Simulation summary

OH on a suspended single layer of MoS$_{2}$, coverage 0.72 per nm², intact by r2SCAN+rVV10 → shortest interfacial O-S bond, adsorbate O to substrate S 1.83 Å, largest adsorption-induced change in O-H bond length -0.003 Å